| formula | symmetry | case | theory | remark | result |
|---|---|---|---|---|---|
| Al(CH3CH(CH2)CH3)2(CH2CHCH2) adsorbed on Al/Ni-terminated NiAl(110) | - | - | rev-vdW-DF2 | some starts fell apart, so it may be short-lived | zero-point energy change on adsorption -0.02 eV; net Bader charge on the adsorbate -0.01 e; work function change on adsorption (one adsorbate per 1.64 nm²) -0.44 eV; highest harmonic wavenumber of the adsorbate 3094 cm-1 |
| monoclinic (P21/c) Hf0.5Zr0.5O2 with Be on 9.38% of the cation sites and compensating vacancies on 4.69% of the O sites | - | stress-free, one quasi-random Zr15Hf14Be3O61 cell | r²SCAN+rVV10 | not checked against measurements | Hill bulk modulus 178 GPa; Hill shear modulus 85 GPa |
| indium zinc oxide (amorphous, 2 In per 1 Zn) | - | O atom (neighbours In at 2.09 Å (which has 5 O), In at 2.16 Å (4 O), In at 2.19 Å (5 O), In at 2.24 Å (6 O); 3.03 Å from the defect) at an O vacancy (charge +1; the missing O was bonded to 1 In and 2 Zn; nearest metals Zn at 1.8 Å, In at 2.1 Å, Zn at 2.5 Å, In at 3.5 Å and In at 3.5 Å) | HSE06 on r²SCAN geometries | a learned potential made the glass; this form is never the stable one in HSE06 | net s spin on the atom (in its PAW sphere) 0.006 electrons; net p spin on the atom (in its PAW sphere) 0.084 electrons |
| the gas-phase dissociation TaCl4(NH2) → TaCl4 + NH2 | - | - | ωB97M-V//ωB97X-D3(BJ) | not checked against measurements | bond dissociation energy at 0 K 3.58 eV |
| the reaction 5 Al(C2H5)3(g) + TiCl4(g) → TiAl(s) + 4 Al(C2H5)2Cl(g) + 7/2 C2H4(g) + 7/2 C2H6(g) | - | - | RPBE//rev-vdW-DF2 | this method missed its lab check, putting depositions too far uphill | electronic reaction energy -1.00 eV; reaction free energy with each gas at 1 bar (200 °C) -4.22 eV; reaction free energy with each gas at 1 bar (300 °C) -4.87 eV; reaction free energy with each gas at 1 bar (400 °C) -5.49 eV |
| Sb_5 adsorbed on NH-for-N substituted TiN(111) (the next N layer fully replaced by NH) | - | lowest form found, unreacted with the surface | r²SCAN+rVV10 | this method missed its lab check; an idealized termination | binding energy per atom against isolated adatoms (positive if bound) 2.01 eV; energy to detach one atom as an isolated adatom 1.83 eV; binding energy per atom against free atoms (positive if bound) 2.38 eV; energy to split into adsorbed clusters of 3 and 2 atoms 2.19 eV |
| diamond-structure Ge (Fd-3m) in which As replaces 0.781% of the atoms (N_As = 3.4×10²⁰ cm⁻³) | - | periodic array of neutral dopants, at the undoped r2SCAN lattice, no spin-orbit coupling, conduction band edge taken at L | DFT (r2SCAN) | not checked against measurements | shift of the valence band edge on doping (aligned at the host's cores) -0.030 eV; spectral weight kept by the valence band edge 99 %; share of the valence band edge on As 0.6 %; shift of the conduction band edge on doping (aligned at the host's cores) -0.053 eV; spectral weight kept by the conduction band edge 96 %; share of the conduction band edge on As 1.2 % |
| amorphous In-Ga-Zn oxide (In:Ga:Zn = 3:1:2) | - | O atom (bonded to 2 In, 1 Ga and 1 Zn at 1.82 to 2.31 Å), defect-free, quenched sample 5 | HSE06 on r²SCAN geometries | such values missed their lab check; a learned potential made the glass | quadrupole coupling C_Q of ¹⁷O 3.11 MHz |
| gaseous SrBr2 | - | name: strontium dibromide | binary-encounter-Bethe (BEB) theory on Hartree-Fock orbitals with an ωB97M-V threshold | not checked against measurements | total electron-impact ionization cross section at 70 eV 12.6 Å²; total electron-impact ionization cross section at 100 eV 11.4 Å²; total electron-impact ionization cross section at 200 eV 8.20 Å²; total electron-impact ionization cross section at 500 eV 4.45 Å²; total electron-impact ionization cross section at 1000 eV 2.61 Å² |
| excess Ta atom in non-crystalline Ti$_{37}$Al$_{27}$C$_{36}$ | - | relaxed from the largest voids, mean over sites | DFT (r2SCAN) | this method missed its lab check; a learned potential made the glass; single hops understate the barrier to diffusion | barrier of the easiest single hop 1.73 eV; solution energy at the easiest hop's saddle (against bulk Ta) 1.72 eV |
| w-GaN:La with La at 8.33% of cation sites | - | (0001) film at +2% biaxial strain, one quasi-random Ga44La4N48 cell, lowest unconstrained path found for polarization reversal in 48 formula units | DFT-LDA | not checked against measurements | switching barrier 81.8 meV per formula unit |
| dissociation of protonated C$_2$H$_3$N$_3$ in water (C$_2$H$_4$N$_3$⁺ ⇌ C$_2$H$_3$N$_3$ + H⁺) | - | ligand, in any protonation state: 1,2,4-triazole | ωB97M-V/SMD//B3LYP-D4 with 12 explicit outer waters | the method's mean absolute error on like measurements is 1.1 log units | pKa at 25 °C 2.8; standard Gibbs energy of reaction at 25 °C 15.8 kJ/mol |
| gaseous HfHCl2⁻ | - | singlet, anion of: dichlorohydridohafnium | ωB97X-D3(BJ) | - | Hf-H distance 1.943 Å; Hf-Cl distance (center to ligand) 2.395 Å; Cl-Hf-Cl angle 132 degrees; Cl-Hf-H angle 114 degrees |
| w-GaN:Lu with Lu at 16.7% of cation sites | - | (0001) film at 0% biaxial strain, one quasi-random Ga40Lu8N48 cell, uniform polarization reversal through the layered hexagonal structure | HSE06 on r²SCAN+rVV10 geometries | not checked against measurements | switching barrier 462.5 meV per formula unit |
| decomposition of SiH$_2$I* into SiHI* and H* over Ni/Si-terminated NiSi(010) (lattice constants ordered b < a < c) | - | - | harmonic transition-state theory on optB88-vdW//rev-vdW-DF2 | the same calculation in rev-vdW-DF2 missed its lab check on barriers; the barrier may be too low, as DFT didn't follow the whole path | log10 of the forward rate constant in s⁻¹ (200 °C) 8.5; log10 of the forward rate constant in s⁻¹ (300 °C) 9.3; log10 of the forward rate constant in s⁻¹ (400 °C) 9.8; log10 of the backward rate constant in s⁻¹ (300 °C, per site at unit coverages) 4.1 |
| hydrolysis of the Ge–Sn bond in the GeSn cluster model Ge(OH)$_3$-SnH$_3$ by H2O in aqueous solution | - | 3 further explicit waters, in pure water, associative path | B3LYP-D4/C-PCM | this method missed its lab check | Gibbs energy rise at 25 °C (between the two points that set ωB97M-V's barrier) 141.6 kJ/mol |
| aqueous reaction with reactants CH$_3$C(O)OOH and Si(OH)(PH$_2$)(SiH$_3$)$_2$ and products CH$_3$COOH and Si(OH)(PH$_2$)(SiH$_3$)(OSiH$_3$) | - | undissociated molecules at 1 mol/L in pure water, no explicit solvent | LC-ωPBE-D3(BJ)/SMD//B3LYP-D4 | checked against only a few measurements | Gibbs energy of reaction at 25 °C -518.4 kJ/mol |
| gaseous OsF6 | - | name: osmium hexafluoride | B2GP-PLYP-D3(BJ)//ωB97X-D3(BJ) | the singlet is spin-contaminated, so the true gap is probably about twice this | electronic energy of the singlet relative to the triplet 0.32 eV |
| w-aluminum nitride | - | O$_\text{N}$, charge -1, atom: N with 4 Al at 1.83 to 1.91 Å, 4.2 Å from the defect | HSE06 ΔSCF on r²SCAN geometries | such values missed their lab check | core-level N 1s binding-energy shift (relative to the perfect crystal) -1.01 eV |
| [Bi(H$_2$PO$_4$)(OH)(H$_2$O)$_4$]+ in aqueous media | - | pentagonal pyramidal, singlet, ligand bound by 1 phosphoryl O, protonated at phosphoryl O ×2; ligand, in any protonation state: phosphate | B3LYP-D4/C-PCM with 12 explicit outer waters | - | mean bond length from Bi to the ligand's phosphoryl O 2.372 Å; mean bond length from Bi to hydroxide 2.133 Å; mean bond length from Bi to water 2.543 Å; number of hydrogen bonds donated to the outer waters 8; number of hydrogen bonds accepted from the outer waters 5 |
| a free-standing (10-10) film of 6 cation layers cut from wurtzite (P63mc) ZnO | - | 2×1 cell, with 2 × (O replaced by NH) on each face per 34 Å² cell | r²SCAN+rVV10 | not checked against measurements | polar displacement in the film's middle as a share of the bulk's (along the bulk's direction) 101 %; polar displacement of the cations relative to the anions in the film's middle (in-plane magnitude) 0.630 Å; polar displacement of the cations relative to the anions in the film's middle (out-of-plane magnitude) 0.000 Å |
| two-atom system of uncharged Cu and Sn in free space | - | lowest electronic state found, relative to the separate atoms | scalar-relativistic ωB97M-V | not checked against measurements | interaction energy (0.3 Å apart) 8988.3 eV; interaction energy (0.35 Å apart) 6033.3 eV; interaction energy (0.4 Å apart) 4218.7 eV; interaction energy (0.45 Å apart) 3032.7 eV; interaction energy (0.5 Å apart) 2162.5 eV; interaction energy (0.6 Å apart) 1152.4 eV |
| loss of one H atom from adsorbed CH$_3$CH to the Ni(111) surface, leaving CH$_2$CH* and H* | - | - | harmonic transition-state theory on RPBE//rev-vdW-DF2 | - | log10 of the forward rate constant in s⁻¹ (200 °C) 6.0; log10 of the forward rate constant in s⁻¹ (300 °C) 7.2; log10 of the forward rate constant in s⁻¹ (400 °C) 8.0; log10 of the backward rate constant in s⁻¹ (300 °C, per site at unit coverages) 8.1 |
| tetragonal (P42/nmc) Hf$_{0.5}$Zr$_{0.5}$O$_2$ co-doped with 3.12 at.% Y and 3.12 at.% Ta (cation basis) | - | stress-free, one quasi-random Hf15Zr15YTaO64 cell | r²SCAN+rVV10 | this method missed its lab check; functionals disagree widely | mean static permittivity (at fixed strain) 92.1; lowest principal static permittivity (at fixed strain) 18.3; middle principal static permittivity (at fixed strain) 103.0; highest principal static permittivity (at fixed strain) 155.1 |
| iridium | Fm$\bar{3}$m, no. 225 | Hf$_\text{Ir}$ | PBEsol + defect scattering theory | spin-orbit coupling would change it | residual resistivity in the dilute limit 2.97 μΩ cm per at.% |
| Ru at the coincidence interface of Mo(001) with TiN(001) | - | one solute atom per 0.79 nm², matched at 8:9 surface cells, rotated by 45°, TiN strained by -0.7% and -0.7% | RPBE | the same calculation in r2SCAN missed its lab check; an idealized interface, with no sites tried inside the TiN | Rice-Wang change in the work of separation per solute atom (negative if embrittling) (solute on the Mo fracture surface) 0.82 eV |
| excess Si atom in non-crystalline Ru$_{70}$Ta$_{30}$ | - | relaxed from the largest voids, mean over sites | PBEsol on r²SCAN geometries | not checked against measurements; a learned potential made the glass | solution energy (against bulk Si) -1.43 eV |
| hydroxylated α-Al$_2$O$_3$(0001) slab bearing 15.3 bridging OH per square nanometer of surface | - | band of the symmetric Mo-F stretch of F bonded to Mo (mixed with the Al-O stretch of OH bonded to two Al; bend of OH bonded to two Al; one mode per cell) at the reacting site after the step O-H* + MoF6 → O-MoF5* + HF, 1.4 nm² cell | r²SCAN+rVV10 | not checked against measurements; the product may have lower forms | infrared intensity (per cell, field normal to the surface) 21 km/mol |
| previously adsorbate-free (100) face of MgO loaded with 8.5 HCl per square nanometer | - | 1.41 nm² cell | r²SCAN+rVV10 | a rebuilt layer, which a real surface needn't reach | mean Bader charge before the modification (lifted surface Mg bonded to 4 Cl of the added atoms) 1.74 e; mean Bader charge after the modification (lifted surface Mg bonded to 4 Cl of the added atoms) 1.73 e |
| otherwise H-passivated Ge(001)-2×1 surface | - | reaction Cl* + H* → HCl(g) (recombinative desorption) at neighbouring atoms of two dimers in one row (Ge-Cl and Ge-H), 2.56 nm² cell | RPBE//r²SCAN+rVV10 | not checked against measurements | reaction energy (to the separated products) 1.66 eV |
| two-atom system of uncharged Ga and Re in free space | - | lowest electronic state found | scalar-relativistic r²SCAN | - | energy of the next electron configuration found above the lowest (2.2 Å apart) 0.21 eV |
| sinoite (disilicon dinitride oxide) | - | Ca$_\text{Si}$ | DFT (r2SCAN) | this charge state isn't settled | Bader charge of the Ca atom (defect charge +4) 1.59 e; Bader charge of the Ca atom (defect charge +2) 1.56 e; Bader charge of the Ca atom (defect charge -2) 1.50 e |